[PBE0] α-Al2O3 (R-3c), nearest-neighbor C_Al–Ca_Al pair: binding energy (positive if they attract) (C_Al(+2) + Ca_Al(+1) → C_Al–Ca_Al(+3)) = 0.71 eV, binding energy (positive if they attract) (C_Al(+1) + Ca_Al(0) → C_Al–Ca_Al(+1)) = 1.17 eV, binding energy (positive if they attract) (C_Al(+1) + Ca_Al(-1) → C_Al–Ca_Al(0)) = 1.12 eV, binding energy (positive if they attract) (C_Al(0) + Ca_Al(-1) → C_Al–Ca_Al(-1)) = 0.61 eV, binding energy (positive if they attract) (C_Al(-1) + Ca_Al(-1) → C_Al–Ca_Al(-2)) = 0.25 eV
[r²SCAN] tetragonal SrAu2Si2 (I4/mmm), dilute B_Si center (remark: with a chemical potential of 0.0 eV for the replaced atom): heat of solution from its element = 1.70 eV